compound; system; functional; remark; isotropic hyperfine parameter a(⁶⁹Ga) [MHz]; axial hyperfine coupling constant b of ⁶⁹Ga (with A∥ = a + 2b) [MHz]
GaN; pair made of an iron dopant on a gallium site and an arsenic dopant on a nitrogen site, charge 0, spin 5/2, about C3v symmetry, nucleus: Ga with 4 N at 1.96 to 1.97 Å, 5.62 Å from the atom with the most spin; DD-PBE0 on HSE06 geometries; the isotropic part lacks core polarization; -3.03; 0.16